DFT results

GGA-PBEsol gives monoclinic Na$_{3}$CrH$_{6}$ (C2/m) (-0.5% biaxial strain in the (001) plane) an average electron effective mass of 0.86 m0.
r²SCAN predicts that rhombohedral LiBrF$_{6}$ (R$\bar{3}$m) (remark: doubtful) has an average electron effective mass of 2.57 m0.
r²SCAN+D3(BJ) predicts that C18H8N4O2 (C2/m) (at 2 GPa) (remark: doubtful) has an average electron effective mass of 1.30 m0.
rVV10 predicts that PbH3F2NOS (P-1) (at 0.5 GPa) has an average electron effective mass of 0.70 m0.